Computed values

amorphous indium zinc oxide with an atomic In:Zn ratio of 2:1, O atom (neighbours Zn at 2.05 Å (which has 4 O), In at 2.06 Å (4 O), In at 2.16 Å (6 O), In at 2.24 Å (5 O)), defect-free, quenched sample 1, 1 eV broadening, energy scale calibrated to ZnO's measured peak; LAK with a full core hole on r2SCAN geometries (remark: such values missed their lab check; a learned potential made the glass); onset of the O K-edge absorption (where the cross-section reaches 0.25 Mb) 531.37 eV; centroid of the O K-edge absorption (over 528 to 548 eV) 538.30 eV; peak energy of the O K-edge absorption (1st of 4 peaks) 532.9 eV; peak energy of the O K-edge absorption (2nd of 4 peaks) 534.6 eV; peak energy of the O K-edge absorption (3rd of 4 peaks) 537.5 eV; peak energy of the O K-edge absorption (4th of 4 peaks) 543.5 eV
bixbyite In2O3 [Ia-3], Ir on In's site, charge +3, spin 3/2, on the In site with 6 O at a mean 2.18 Å, about S6 symmetry, nucleus: Ir with 6 O at 1.93 Å, part of the defect and with the most spin; hybrid DFT (HSE06) (remark: transition-metal guests' couplings missed their lab check; much of the isotropic part may be the PAW potential's error; the PAW potential made test molecules' isotropic parts too large; the orbital term is left out, and may be large; the isotropic part lacks core polarization; in a test radical the isotropic part was over 25% off the all-electron value); isotropic ¹⁹³Ir hyperfine coupling a -65.7 MHz
SrTiO3/SrZrO3 superlattice (perovskite structure, (110) orientation), 1 and 3 cation planes in turn, stress-free, space group P21, pseudocubic axes a ≤ b; r2SCAN+rVV10 (remark: this method missed its lab check; the cell is polar, so this may be a frozen ferroelectric's response; omits the quantum motion that keeps real SrTiO3 non-polar); soft-mode frequency along a 206 cm-1; soft-mode frequency along b 141 cm-1; soft-mode frequency along c 143 cm-1; soft-mode share of the ionic permittivity along a 0.34; soft-mode share of the ionic permittivity along b 0.13; soft-mode share of the ionic permittivity along c 0.11
(101)-oriented alpha-cristobalite SiO2 with a silanol number of 4.9 OH/nm2 (all single silanols), reaction O-AlMeCl* + N2H4 → O-AlCl(NHNH2)* + CH4 (co-reactant's ligand exchange; following O-H* + AlMe2Cl → O-AlMeCl* + CH4; the grafted Al is bonded to one O and one OH of the surface), 1.63 nm² cell; transition-state theory on RPBE//r2SCAN+rVV10 (remark: r2SCAN+rVV10 missed its lab check on barriers; a lower path may exist); log10 of the rate of crossing the barrier in s⁻¹ (from the gas at 1 Torr, per free site, 300 °C) -2.8; log10 of the rate of crossing the barrier in s⁻¹ (from the gas at 1 Torr, per free site, 400 °C) -2.2; log10 of the rate constant of crossing the barrier in s⁻¹ (from the adsorbed state, 100 °C) -4.4; log10 of the rate constant of crossing the barrier in s⁻¹ (from the adsorbed state, 200 °C) -1.0; log10 of the rate constant of crossing the barrier in s⁻¹ (from the adsorbed state, 300 °C) 1.2; log10 of the rate constant of crossing the barrier in s⁻¹ (from the adsorbed state, 400 °C) 2.7
bare β-Ga2O3(010), ordered monolayer of the sulfonic acid C4H10O3S (R-SO3H → RSO3* + H*, R = butyl, H* on a surface anion), 2.91 molecules per nm², 2 per cell; rev-vdW-DF2; number of gauche bonds in the tails 0 per cell; mean number of bonds to the surface 1.5 per molecule; mean bond length from the molecule's O to the surface's Ga 1.92 Å
amorphous gallium zinc oxide with an atomic Ga:Zn ratio of 1:1, Zn atom (bonded to 4 O; 2.82 Å from the defect) at interstitial H (charge -1; as H on metal; nearest metals Zn at 1.7 Å, Zn at 1.7 Å, Zn at 2.8 Å, Zn at 3.1 Å and Ga at 3.2 Å); HSE06 on r2SCAN geometries (remark: such values missed their lab check; a learned potential made the glass; usually not the lowest form at this charge); quadrupole coupling C_Q of ⁶⁷Zn -22.1 MHz
elementary step *CH3I → *CH3 + *I over Sc/Si-terminated ScSi(010) (lattice parameters ordered c < a < b); harmonic transition-state theory on r2SCAN+rVV10//rev-vdW-DF2 (remark: the same calculation in rev-vdW-DF2 missed its lab check on barriers); log10 of the forward rate constant in s⁻¹ (200 °C) 13.0; log10 of the forward rate constant in s⁻¹ (300 °C) 13.1; log10 of the forward rate constant in s⁻¹ (400 °C) 13.1; log10 of the backward rate constant in s⁻¹ (300 °C, per site at unit coverages) -9.6; log10 of the reaction probability per collision from the gas (300 °C) 0.0
a-InGaZnO (In:Ga:Zn = 1:3:6), O atom (bonded to 1 Ga and 3 Zn; 2.86 Å from the defect) at an O vacancy holding one H (charge -1; as H on metal; the missing O was bonded to 4 Zn; nearest metals Zn at 1.6 Å, Zn at 1.8 Å, Zn at 1.8 Å, Zn at 2.3 Å and Zn at 3.1 Å); LAK on r2SCAN geometries (remark: such values missed their lab check; a learned potential made the glass; metals trap two of the electrons, and in HSE06 such forms are almost never as stable as charge +1); quadrupole coupling C_Q of ¹⁷O 2.52 MHz
alpha-Al2O3 [R-3c], N on O's site next to Y on Al's site, charge +1, atom: Al with 5 O at 1.79 to 2.05 Å and 1 N at 1.89 Å, 1.9 Å from the defect; DFT (r2SCAN); Bader charge of Al (ground state) 2.49 e; change in the Bader charge of Al (from the perfect crystal) -0.02 e
F/Ir(100) with 13.6 F atoms nm⁻² adsorbed on the originally clean surface, 1.18 nm² cell; rev-vdW-DF2//r2SCAN+rVV10 (remark: r2SCAN+rVV10 missed its lab check on level shifts); work function 8.07 eV; change in work function from the unmodified surface 2.27 eV
CH2CHNCH(ads) → CHCHNCH(ads) + H(ads) on Al-terminated NiAl(100); rev-vdW-DF2 (remark: this method missed its lab check); activation barrier from the adsorbed reactant 0.76 eV
a-InGaZnO (In:Ga:Zn = 2:1:2), O atom (neighbours Ga at 1.86 Å (which has 5 O), Zn at 1.89 Å (5 O), Zn at 1.90 Å (4 O); 3.94 Å from the defect) at an O vacancy (charge +2; the missing O was bonded to 3 In and 1 Zn; nearest metals Zn at 2.0 Å, In at 2.2 Å, In at 2.6 Å, Zn at 2.8 Å and In at 3.2 Å); r2SCAN with half a core hole (remark: such values missed their lab check; a learned potential made the glass); shift of the onset of the O K-edge absorption (relative to the same atom without the defect) 0.81 eV; shift of the centroid of the O K-edge absorption (relative to the same atom without the defect) 0.56 eV
fivefold-coordinated site on ScF3(100), ligand transfer F* + TiCl4 → Cl* + TiFCl3, which hands Cl to a top Sc atom (originally bonded to 5 F; already with 2 Cl in place of as many F), 1.62 nm² cell; RPBE//r2SCAN+rVV10 (remark: not checked against measurements; other bonds change too); reaction energy (from the separated reactants to the separated products) -0.12 eV; reaction energy (from the separated reactants to the adsorbed products, before desorption) 0.26 eV; desorption energy of the gaseous product -0.38 eV
a-InGaZnO (In:Ga:Zn = 3:2:1), Ga atom (bonded to 4 O; 3.23 Å from the defect) at an O vacancy holding one H (charge +1; as H on metal; the missing O was bonded to 1 In, 1 Ga and 1 Zn; nearest metals Ga at 1.7 Å, In at 2.0 Å, Zn at 3.2 Å, Ga at 3.2 Å and In at 3.7 Å); DFT (r2SCAN) (remark: such values missed their lab check; a learned potential made the glass; includes a lasting rearrangement of the glass); quadrupole coupling C_Q of ⁷¹Ga 16.8 MHz; field-gradient asymmetry η 0.77
amorphous gallium zinc oxide with an atomic Ga:Zn ratio of 2:1, O atom (bonded to 2 Ga and 1 Zn at 1.84 to 1.94 Å) (the 3rd highest in coupling of 3 such), defect-free, quenched sample 5; DFT (r2SCAN) (remark: such values missed their lab check; a learned potential made the glass); quadrupole coupling C_Q of ¹⁷O 3.94 MHz; field-gradient asymmetry η 0.54
w-aluminium nitride, titanium–oxygen complex (Ti_Al–O_N), charge +1, spin 1/2, about Cs symmetry, nucleus: Ti with 3 N at 1.94 to 2.07 Å and 1 O at 2.10 Å, part of the defect and with the most spin; PBEsol on HSE06 geometries; net spin on the atom (in its Voronoi cell) 0.820 electrons